r²SCAN gives a Cu_{i} center in zinc-blende AsGa (F-43m) (charge +1) an average net Bader charge of 4 arsenic atoms at a distance of 2.5 Å from the defect centre of -0.72 e, an average net Bader charge of 6 gallium atoms at a distance of 2.9 Å from the defect centre of 0.66 e and an average net Bader charge of 5 arsenic atoms at a distance of 4.7 Å from the defect centre of -0.66 e.